Computed values

* Al5NiPtRu3 (P4mm): HSEsol+SOC calculated band gap 0.00 eV
* C52H46O4 (P-1), pressure: 2 GPa: M06-2X calculated band gap 4.76 eV
* BiF6NS2 (Cmmm), +1.5% [100]/[010] shear strain: revPBE0 calculated band gap 3.69 eV
* AgNi4PdSn8 (C2/m), -1% biaxial strain parallel to (001): HSE06 hybrid DFT calculated band gap 0.00 eV
* Bi3SbSe2Te4 (Pm), +1% biaxial strain parallel to (010): r2SCAN meta-GGA calculated band gap 0.48 eV
* MnO6RaTe (P312), pressure: 6 GPa: LAK calculated band gap 2.51 eV
* fcc Ag, -1.5% biaxial strain parallel to (110): DFT (PBEsol) calculated band gap 0.00 eV [measured: unstrained Ag (Fm-3m): band gap = 0 eV (a metal, no gap)]
* ClF5 (Cmc21): HSE06+D3 calculated band gap 5.73 eV